MnCo4Ni3 in P-4m2 (-1% uniaxial strain along [001]) was studied in GGA-PBEsol, where its net magnetic moment equals 1.4 μB per atom.